{"formula": "Ca₂Sn₂As₃", "sg": "C2/m, monoclinic", "xc": "r2SCAN+rVV10", "nearest neighbours (Sn–As) [Å]": 2.65, "nearest neighbours (Ca–As) [Å]": 2.97}
{"formula": "MgPt₄Al₃", "sg": "Pmma, orthorhombic", "xc": "r2SCAN meta-GGA", "nearest neighbours (Pt–Al) [Å]": 2.66, "nearest neighbours (Mg–Pt) [Å]": 2.70}
{"formula": "CaZnSi", "sg": "P6₃/mmc, hexagonal", "xc": "r2SCAN meta-GGA", "nearest neighbours (Zn–Si) [Å]": 2.40, "nearest neighbours (Ca–Si) [Å]": 3.19, "nearest neighbours (Ca–Zn) [Å]": 3.21}
{"formula": "Na3InAs2", "sg": "P21/c", "xc": "r2SCAN meta-GGA", "nearest neighbours (In–As) [Å]": 2.68, "nearest neighbours (Na–As) [Å]": 2.87}
{"formula": "Ca₂Cr₂O₇", "sg": "P1̄, triclinic", "xc": "r2SCAN+U", "nearest neighbours (Cr–O) [Å]": 1.62, "nearest neighbours (Ca–O) [Å]": 2.27}
{"formula": "Sc8CoIn3", "sg": "P63mc", "xc": "r2SCAN meta-GGA", "nearest neighbours (Sc–Co) [Å]": 2.53, "nearest neighbours (Sc–In) [Å]": 2.90}
{"formula": "Sr₂IrCuIn₄", "sg": "Amm2, orthorhombic", "xc": "r2SCAN meta-GGA", "nearest neighbours (Cu–In) [Å]": 2.71, "nearest neighbours (Ir–In) [Å]": 2.77, "nearest neighbours (Sr–Ir) [Å]": 3.10, "nearest neighbours (Sr–Cu) [Å]": 3.13}
{"formula": "Ba₂ScMoO₆", "sg": "I4/mmm, tetragonal", "xc": "r2SCAN+U", "nearest neighbours (Mo–O) [Å]": 1.91, "nearest neighbours (Sc–O) [Å]": 2.10, "nearest neighbours (Ba–O) [Å]": 2.89}